Formula & Space group & Case & Theory & Result \\
\hline
CaPd$_2$SnSb & P4/nmm, tetragonal & 121Sb Mössbauer spectroscopy & r2SCAN & isomer shift against InSb (Sb) 1.56 mm/s; quadrupole coupling (Sb) -0.64 mm/s; field gradient Vzz (Sb) 1.45 ×10²¹ V/m²; field gradient's asymmetry (Sb) 0.00 \\
C9H15N3O6S & P-1 & - & r2SCAN+rVV10 & field gradient Vzz (S) -23.2 ×10²¹ V/m²; field gradient's asymmetry (S) 0.80; quadrupole coupling size (S) 39.0 MHz; highest NQR line (S) 21.5 MHz \\
Na3Pu2SbSe6 & C2/m & - & r2SCAN+rVV10 & electron mass (along a) 5.4 m_e; electron mass (along b) 9.5 m_e \\
Ba$_3$Pt$_2$ & R$\bar{3}$m, rhombohedral & - & r2SCAN+rVV10 & bulk modulus 20 GPa \\
WMnPd$_6$ & P4/mmm, tetragonal & - & r2SCAN & elastic constant (C11) 284 GPa; elastic constant (C12) 155 GPa; elastic constant (C13) 150 GPa; elastic constant (C33) 268 GPa; elastic constant (C44) 111 GPa; elastic constant (C66) 119 GPa \\
SrCa$_2$Mg$_2$Ga$_2$ & R$\bar{3}$m, rhombohedral & - & r2SCAN & plasma frequency 2.17 eV; rms Fermi velocity 4.06 ×10⁵ m/s; resistivity times mean free path 46.0 ×10⁻¹⁶ Ω m²; lowest plasma frequency 2.06 eV; highest plasma frequency 2.23 eV; resistivity times mean free path along best axis 43.4 ×10⁻¹⁶ Ω m² \\
SrNi(SeO$_4$)$_2$ & R$\bar{3}$, rhombohedral & - & r2SCAN+U & other spins edge below the valence band top 0.21 eV; other spins edge above the conduction band bottom 0.07 eV \\
Pd$_3$Pt$_3$Ga$_2$ & Pmmm, orthorhombic & - & r2SCAN & shear modulus 58.0 GPa; Young's modulus 159 GPa; Poisson ratio 0.37; density 14.7 g/cm³; hydrostatic bulk modulus 207 GPa; universal anisotropy index 0.54 \\
KLiZrSe$_3$ & P2$_1$/m, monoclinic & - & r2SCAN+rVV10 & mean Bader charge (K) 0.82 e; mean Bader charge (Li) 0.86 e; mean Bader charge (Zr) 2.07 e; mean Bader charge (Se) -1.25 e \\
C$_5$H$_4$NO$_3$PSn & P2$_1$/c, monoclinic & - & r2SCAN+rVV10 & nearest neighbours (H–C) 1.08 Å; nearest neighbours (N–C) 1.33 Å; nearest neighbours (C–C) 1.39 Å; nearest neighbours (P–O) 1.52 Å; nearest neighbours (Sn–O) 2.11 Å \\
LaRhAuGe2 & P4/nmm & - & r2SCAN & width of hyperbolic range 0.00 eV; mean interband ε2 from 800 to 2500 nm 30 \\
Mg$_{14}$CoBi & P$\bar{6}$m2, hexagonal & - & r2SCAN & net magnetic moment 0.00 μB per atom \\
BaCaNiF6 & P-31c & - & r2SCAN+U & shear modulus 20.2 GPa; Young's modulus 54.6 GPa; Poisson ratio 0.35; density 3.84 g/cm³; hydrostatic bulk modulus 59.5 GPa; universal anisotropy index 1.5 \\
MoRu$_3$Ga$_2$ & P4/mmm, tetragonal & - & r2SCAN & resistivity times mean free path along worst axis 20.8 ×10⁻¹⁶ Ω m² \\
PtCu$_4$Zn$_5$ & P4/mmm, tetragonal & - & r2SCAN & states at the Fermi level 0.24 per eV per atom \\
V4W5Mo & P4/mmm & - & r2SCAN & states at Fermi level with spin-orbit coupling 0.58 per eV per atom \\